r2SCAN+rVV10 predicts that PH2(tBu) adsorbed on α-cristobalite SiO2(101) with 4.9 single silanols per nm² (not dissociated, surface concentration 0.61E14 cm-2) has a shortest nonbonded distance from adsorbate P to surface H of 2.23 Å and a largest change in P-C bond length on adsorption of -0.016 Å.